Simulation summary

Task: estimate the PBEsol result for the band of the rock of SiH3 bonded to C (the higher in wavenumber of 2 such; 2 modes per cell) at the reacting site after the step SiH4(g) → SiH3* + H* (at the two atoms of one dimer (bare Si and bare C)) on silicon (001) (clean, 2x1 reconstruction) (cell area 2.4 nm²) (remark: not checked against measurements; the product may have lower forms; rough, from few k-points).
Answer: total in-plane IR intensity per cell (both components added) 1000 km/mol

Q: What does LAK give for PbPd2Lu2 (P4/mbm, tetragonal) (at the r2SCAN equilibrium geometry)?
A: The product of bulk resistivity and electron mean free path for current along a, with constant mean free path is 18.6 ×10⁻¹⁶ Ω m², the ρ₀λ product along c (constant mean free path approximation) is 10.5 ×10⁻¹⁶ Ω m² and the product of bulk resistivity and electron mean free path ρ0λ (constant λ, conductivity averaged over directions) is 14.8 ×10⁻¹⁶ Ω m².

Q: What does r2SCAN+rVV10//rev-vdW-DF2 give for the reaction SiI2(CH3)2* → SiI(CH3)2* + I* on Mo(110) (remark: not checked against measurements)?
A: The surface reaction energy ΔE, each adsorbate in its own cell is -0.48 eV.

Q: What does r2SCAN+rVV10 give for a free-standing (-111) film of 6 cation layers cut from monoclinic (P21/c) HfO2 (bare, doped with 1 N for O and 1 F for O per 44 Å² cell, dopants in the outermost cation layer) (remark: not checked against measurements; the k-mesh can miss a band edge)?
A: The IE (dopant-side face) is 6.40 eV, the ionization potential on the side away from the dopants is 6.85 eV, the electron affinity χ on the dopant side is 2.23 eV, the electron affinity (E_vac − EC), far face is 2.68 eV and the computed band-gap energy (counting any surface states) is 4.2 eV.